DFT results

tetragonal FePt6Zn (space group P4/mmm) | r2SCAN+SOC | mean density of states in a window of roughly ±0.2 eV centred on EF 0.702 states/eV per atom | largest local magnetic moment (spin contribution) 3.459 Bohr magnetons | maximum on-site orbital magnetic moment (absolute value) 0.049 Bohr magnetons
tetragonal Pt8Al (space group I4/mmm) | GFN1-xTB (tight binding) | lowest optical phonon frequency at Γ (imaginary shown as negative) 74.17 cm-1
monoclinic RuPd2NiSi4 (space group Pm), +0.5% uniaxial strain along [010] | DFT-HSE06 | mean density of states in a window of roughly ±0.2 eV centred on EF 0.145 states/eV per atom
Lu6In2O (space group Fm-3m) | MACE-MPA-0 (machine-learned potential) | enthalpy of formation -0.9 eV/atom
monoclinic C2N2O6S2 (space group C2/c) | r2SCAN+D3(BJ) | min. C–1NN distance 1.280 angstrom | distance from C to its farthest first-shell neighbor 1.297 angstrom
CdI2-type SiS2 (space group P-3m1) | rMS-RPBEl | electron effective mass m* 0.39 mₑ
tetragonal V2B (space group I4/mcm), at 5 GPa | PET-OMAD-S (machine-learned potential) | average volume per atom 10 Å^3/atom
trigonal PbCd2S3 (space group P3m1) | N12 | average volume per atom 28 Å^3/atom
orthorhombic Fe2CoNi5 (space group Pmmm) | DFT-r2SCAN | mean density of states in a window of roughly ±0.2 eV centred on EF 0.427 states/eV per atom | near-EF spin polarization -34.07 % | largest local magnetic moment (spin contribution) 3.059 Bohr magnetons
Ta2W3C2N3 (space group P3m1) | DFT-PBEsol | mean density of states in a window of roughly ±0.2 eV centred on EF 0.207 states/eV per atom
orthorhombic Cd7Cu (space group Fmmm) | DFT-r2SCAN (remark: doubtful: it relaxed to a cell whose proportions differ from the given one's by over 8%) | lowest optical phonon frequency at Γ (imaginary shown as negative) 33.81 cm-1
Sr3Al2O6 (space group I4/mmm), +2.4% biaxial strain in the (100) plane, other dimensions held | LAK | hole effective mass (harmonic mean over directions) 1.135 mₑ
monoclinic In5AlAs6 (space group Pm) | DFT-r2SCAN | electron effective mass m* 0.03 mₑ
monoclinic WTiV2O8 (space group Cm) | PET-OMat-S (machine-learned potential) | bulk modulus K 156 GPa
CsSrBi (space group P4/nmm), at 3 GPa | SevenNet-l3i5 (machine-learned potential) | GH 4.18 GPa | Hill-averaged Young's modulus 11.75 GPa | C11 24.26 GPa | C12 15.91 GPa | C13 18.12 GPa | C33 39.63 GPa
orthorhombic Ta3ReS6Se2 (space group Imm2), +3% biaxial strain in the (010) plane | HSE06+D3(BJ) | mean density of states in a window of roughly ±0.4 eV centred on EF 0.306 states/eV per atom
Ge2STe (space group R3m), -1.5% biaxial strain in the (0001) plane | MACE-MPA-0 (machine-learned potential) (remark: doubtful: it relaxed to a cell whose proportions differ from the given one's by over 8%; without LO-TO splitting) | highest optical phonon frequency at Γ 223 cm-1
monoclinic ScAgTeSe (space group P2/m) | DFT-r2SCAN | theoretical density 6.094 g/cc | average nearest-neighbor distance 2.779 angstrom | lattice parameter a 6.861 angstrom | cell length b 4.083 angstrom | lattice parameter c 6.997 angstrom | lattice parameter β (conventional cell) 92.15 °
rhombohedral V4IrNi3 (space group R-3m), at 3 GPa | DFT-r2SCAN (remark: doubtful) | mean density of states in a window of roughly ±0.2 eV centred on EF 0.822 states/eV per atom | near-EF spin polarization -23.96 % | largest local magnetic moment (spin contribution) 1.342 Bohr magnetons
orthorhombic Ti3TaC3 (space group Cmcm), +1.6% biaxial strain in the (010) plane | DFT-r2SCAN | lattice parameter a 8.851 angstrom | cell length b 8.544 angstrom | lattice parameter c 4.396 angstrom | theoretical density 7.205 g/cc | average nearest-neighbor distance 2.116 angstrom | min. Ta–1NN distance 2.156 angstrom
C34H28N4 (space group C2/m) | HSE06+D3(BJ) | theoretical E_gap 1.7 eV
Pt3AlNi4 (space group Pmm2) | MGGAC | total magnetic moment per atom 0.4 Bohr magnetons per atom
hexagonal LaGa2 (space group P6/mmm), -1% uniaxial strain along [1-100] | SG4 (remark: without LO-TO splitting) | highest optical phonon frequency at Γ 254 cm-1
PdGeSe4 (space group P2/m) | DFT (LDA) (remark: doubtful: it includes the strain energy of another functional's geometry) | enthalpy of formation -0.2 eV/atom
orthorhombic TaAu5 (space group Cmmm) | DFT-r2SCAN | average volume per atom 18 Å^3/atom
monoclinic ZrTi2Nb6 (space group C2/m) | PET-OMat-S (machine-learned potential) | lowest optical phonon frequency at Γ (imaginary shown as negative) 83.55 cm-1
orthorhombic Nb2Fe3Pt3 (space group Pmmm) | MACE-MPA-0 (machine-learned potential) (remark: without LO-TO splitting) | highest optical phonon frequency at Γ 235 cm-1
orthorhombic MnFe6Al5 (space group Cmmm) | DFT-PBEsol | mean density of states in a window of roughly ±0.4 eV centred on EF 1.209 states/eV per atom | largest local magnetic moment (spin contribution) 1.878 Bohr magnetons
tetragonal Ta2NbMo3 (space group I4/mmm), I4/mmm order with 67% unlike pairs | DFT-PBEsol | mean density of states in a window of roughly ±0.4 eV centred on EF 0.731 states/eV per atom | configurational energy (P4/mmm ordering taken as zero) 0.592 meV atom⁻¹
tetragonal Mg5CoNi2O8 (space group P4/mmm) | DFT-r2SCAN (remark: not the ground state) | theoretical density 4.758 g/cc | average nearest-neighbor distance 2.085 angstrom | lattice parameter a 4.192 angstrom | lattice parameter c 8.457 angstrom | average of the 6 shortest interatomic distances from the Co site 2.118 angstrom
tetragonal Pt3Cu5 (space group I-4m2) | PET-OMat-S (machine-learned potential) | GH 57.32 GPa | Hill-averaged Young's modulus 155.4 GPa | C11 220.7 GPa | C12 158.7 GPa | C13 156.9 GPa | C33 229.1 GPa
cubic Cs2CaPbBr6 (space group Fm-3m) | PET-OMAD-S (machine-learned potential) | average volume per atom 38 Å^3/atom